## Ga1 N2 Sc1 (No. 166), -1% uniaxial strain parallel to [0001]
TM results
volume: 10.4 Å³/atom